Calculated properties

MgCdSTe in R3m, no. 160, under biaxial strain of +0.5% in the (11-20) plane
functional: PBE
average volume per atom: 29.6 A^3/atom

PbSi2N4 in Cc
functional: PET-OMAD-S (machine-learned potential)
E_f: -0.27 eV/atom

TaNbW2Mo2 in Amm2, no. 38, uniaxial strain ∥ [010]: +2%, transverse dimensions constant
functional: PET-OMAD-S (machine-learned potential)
total energy per atom referenced to zero strain: 6.509 meV per atom
longitudinal stress in uniaxial tension (+) or compression (−): 6.422 GPa

orthorhombic palladium monogermanide, under biaxial strain of +2% in the (010) plane
functional: optB88-vdW
density of electronic states g(E) within roughly 0.2 eV on either side of the Fermi level: 0.299 states/eV per atom